1. hexagonal LaY6Pd3 (P63mc): PBE heat of formation -0.53 eV/atom
2. CrGe3Te2 (R-3m): r²SCAN+rVV10 heat of formation -0.17 eV/atom